Calculated properties

When Pb$_{4}$Sn$_{4}$Se$_{2}$SbTe$_{5}$ (Cm) (large pair separation) is calculated with CHGNet 0.3.0 (machine-learned potential), the pairwise interaction energy ΔE$_{int}$ (positive = repulsive) is 0.127 eV.
We ran r2SCAN on the neutral point defect V$_{Mg}$ (site 2 of 2) in Mg$_{4}$SnSiO$_{8}$ (P3m1) (42-atom host supercell) and found that its total magnetic moment per cell is 2 μB and its maximum spin magnetic moment on a single atom is 0.489 μB.
When the point defect Ga$_{Al}$ (next to 10 Al and 3 Co) in Co$_{2}$Al$_{5}$ (P6$_{3}$/mmc) (1/20 substitution) is calculated with LDA, the D(E) averaged from about 0.4 eV below to about 0.4 eV above E$_{F}$ is 0.284 states/eV per atom.
We ran PBEsol+DMFT on Mn$_{23}$C$_{6}$ (Fm$\bar{3}$m) and found that its largest long-lived d-shell local moment in the paramagnetic state is 2.679 μB and its maximum equal-time d-shell moment is 3.085 μB.
When the (100) facet of ZrVAg (P4/nmm) (film thickness 10.7 Å) is calculated with r2SCAN, the D(E) averaged from about 0.2 eV below to about 0.2 eV above E$_{F}$ is 1.009 states/eV per atom.
When an atomically thin sheet of BaPb$_{2}$C$_{2}$O$_{6}$F$_{2}$ (R$\bar{3}$m) (number of layers: 3) is calculated with r2SCAN+rVV10, the conduction band minimum below the vacuum level is 1.0 eV.
When the neutral point defect V$_{O}$ (site 1 of 3) in BiGaO$_{3}$ (Pmc2$_{1}$) (30-atom host supercell) is calculated with HISS+SOC, the calculated maximum bandgap in the neighbourhood of the Fermi energy is 2.128 eV and the calculated HOMO-LUMO energy gap ΔE$_{HL}$ is 2.128 eV.
When the point defect Co$_{Ni}$ (4-fold site) in Ca$_{2}$Ni$_{3}$GaSi$_{4}$ (C222) (1/9 substitution) is calculated with PBEsol (remark: doubtful: it relaxed to a cell whose proportions differ from the given one's by over 8%), the ΔE$_{sub}$ is 0.4 eV.
We ran PBEsol on Al$_{3}$As$_{2}$Sb (Pmn2$_{1}$) and found that its bulk modulus K is 65 GPa.
When the neutral point defect Ag$_{Sc}$ (next to 7 Ag, 1 Cu and 6 Sc) in Sc$_{6}$Ag$_{5}$Cu (Immm) (24 atoms per supercell, pure elements as reference) is calculated with PBEsol, the formation energy is 0.6 eV.
When CaNbBi2O8 (Cmmm) is calculated with SevenNet-0 (machine-learned potential), the bulk modulus K is 114 GPa.
When LaZnSi (Cmcm) is calculated with PBEsol, the mean atomic volume is 22 A^3/atom.